Formula & Case & Method & Remark & Out-of-plane polar cation-anion offset in cation plane 7 [Å] & Out-of-plane polar cation-anion offset in cation plane 8 [Å] & Out-of-plane polar cation-anion offset in cation plane 9 [Å] & Out-of-plane polar cation-anion offset in cation plane 10 [Å] & Out-of-plane polar cation-anion offset in cation plane 11 [Å] & Out-of-plane polar cation-anion offset in cation plane 12 [Å] \\
\hline
short-circuited Pt/PbTiO3/Pt heterostructure (tetragonal P4mm film, all layers (001)-oriented) & 17 cation planes thick, ending in TiO2, fcc Pt strained to fit the film, abrupt single-domain model, planes counted from the interface that the polarization points away from & r2SCAN+rVV10 & not checked against measurements & 0.32 & 0.43 & 0.32 & 0.43 & 0.32 & 0.42 \\